Formula & Space group & System & Theory & Remark & Result \\
\hline
Al2GaNSb2 & P3m1 & - & PET-OMat-S (machine-learned potential) & - & minimum optical phonon frequency ω$_{min}$ at the Γ point (imaginary modes negative) 27.18 cm⁻¹ \\
PbSi2C3 & P3m1 & - & DFT (PBEsol) & - & minimum optical phonon frequency ω$_{min}$ at the Γ point (imaginary modes negative) 102.8 cm⁻¹ \\
Cu$_2$WS$_4$ (copper tungsten sulfide) & - & freestanding sheet, in-plane ε$_{xx}$ = ε$_{yy}$ = +4% & DFT (PBEsol) & - & minimum optical phonon frequency ω$_{min}$ at the Γ point (imaginary modes negative) 94.18 cm⁻¹ \\
h-TiAl$_2$ & - & +1.5% uniaxial deformation along [001] & MEAM (force field) & - & minimum optical phonon frequency ω$_{min}$ at the Γ point (imaginary modes negative) 188.2 cm⁻¹ \\
rhombohedral LaBiFe$_2$O$_6$ & R32 & - & MACE-MPA-0 (machine-learned potential) & - & minimum optical phonon frequency ω$_{min}$ at the Γ point (imaginary modes negative) -110.7 cm⁻¹ \\
trigonal YbMg$_2$Bi$_2$ & P-3m1 & -2.4% equibiaxial strain in (0001) & DFT (PBE) & - & minimum optical phonon frequency ω$_{min}$ at the Γ point (imaginary modes negative) 58.18 cm⁻¹ \\
SnGe2SiO8 & Pmmm & - & MACE-MPA-0+D3(BJ) (machine-learned potential) & - & minimum optical phonon frequency ω$_{min}$ at the Γ point (imaginary modes negative) 112.1 cm⁻¹ \\
cubic NaSbF$_6$ (sodium antimony hexafluoride) & Fm-3m & - & DFT (PBEsol) & - & minimum optical phonon frequency ω$_{min}$ at the Γ point (imaginary modes negative) -26.38 cm⁻¹; mean high-frequency relative permittivity 1.744; directionally averaged long-wavelength refractive index 1.321; birefringence (n$_e$ − n$_o$) 0.000 \\
cubic strontium zirconium oxide & - & at 5 GPa & RPBE & - & minimum optical phonon frequency ω$_{min}$ at the Γ point (imaginary modes negative) -45.66 cm⁻¹ \\
anduoite (ruthenium diarsenide) & - & - & DFT (PBE) & - & minimum optical phonon frequency ω$_{min}$ at the Γ point (imaginary modes negative) 125.6 cm⁻¹ \\
Cd4SSeTe2 & Pm & - & PET-OMAD-S (machine-learned potential) & - & minimum optical phonon frequency ω$_{min}$ at the Γ point (imaginary modes negative) 24.56 cm⁻¹ \\
hcp K & P63/mmc & - & MACE-MPA-0 (machine-learned potential) & - & minimum optical phonon frequency ω$_{min}$ at the Γ point (imaginary modes negative) 21.48 cm⁻¹ \\
tetragonal FeCu & I4$_1$/amd & - & MACE-MPA-0 (machine-learned potential) & - & minimum optical phonon frequency ω$_{min}$ at the Γ point (imaginary modes negative) 150.5 cm⁻¹ \\
Ag3Zn3Sn2 & Pm & - & MACE-MPA-0 (machine-learned potential) & - & minimum optical phonon frequency ω$_{min}$ at the Γ point (imaginary modes negative) 35.02 cm⁻¹ \\
cubic Sr$_2$ZnWO$_6$ (strontium zinc tungstate) & Fm-3m & at 2 GPa & PET-OMat-S (machine-learned potential) & - & minimum optical phonon frequency ω$_{min}$ at the Γ point (imaginary modes negative) -141.1 cm⁻¹ \\
orthorhombic Pb$_2$HfTiO$_6$ & Pmm2 & - & DFT (PBE) & - & minimum optical phonon frequency ω$_{min}$ at the Γ point (imaginary modes negative) -45.45 cm⁻¹; mean high-frequency relative permittivity 6.290; directionally averaged long-wavelength refractive index 2.508 \\
tetragonal Ba$_4$PbHf$_5$O$_{15}$ & P4/mmm & - & MACE-MPA-0 (machine-learned potential) & - & minimum optical phonon frequency ω$_{min}$ at the Γ point (imaginary modes negative) -73.21 cm⁻¹ \\
rhombohedral InGaPAs & R3m & (0001) in-plane biaxial strain of +1.5%, no out-of-plane cell relaxation & DFT (PBE) & - & minimum optical phonon frequency ω$_{min}$ at the Γ point (imaginary modes negative) 56.56 cm⁻¹ \\
trigonal TiMoN$_2$ & P3m1 & - & PET-MAD-S 1.6 (machine-learned potential) & - & minimum optical phonon frequency ω$_{min}$ at the Γ point (imaginary modes negative) 125.8 cm⁻¹ \\
tetragonal HfSiSe (hafnium silicon selenide) & P4/nmm & -2% equibiaxial strain in (001) & DFT (PBEsol) & - & minimum optical phonon frequency ω$_{min}$ at the Γ point (imaginary modes negative) 97.27 cm⁻¹ \\
hexagonal WMoS$_2$Se$_2$ & P-6m2 & - & GFN1-xTB (tight binding) & doubtful: it relaxed to a cell whose proportions differ from the given one's by over 8% & minimum optical phonon frequency ω$_{min}$ at the Γ point (imaginary modes negative) 24.33 cm⁻¹ \\
NbSiC2 & P-4m2 & - & RPBE & - & minimum optical phonon frequency ω$_{min}$ at the Γ point (imaginary modes negative) 196.4 cm⁻¹ \\
orthorhombic ZnAl$_2$S$_2$Se$_2$ & Cmm2 & - & SevenNet-0+D3(BJ) (machine-learned potential) & - & minimum optical phonon frequency ω$_{min}$ at the Γ point (imaginary modes negative) 84.80 cm⁻¹ \\
HfTiZr2O8 & I-42m & +2.25% biaxial strain in the (001) plane, other dimensions held & DFT (PBEsol) & - & minimum optical phonon frequency ω$_{min}$ at the Γ point (imaginary modes negative) 81.52 cm⁻¹; mean high-frequency relative permittivity 5.683; directionally averaged long-wavelength refractive index 2.384; birefringence (n$_e$ − n$_o$) -0.188 \\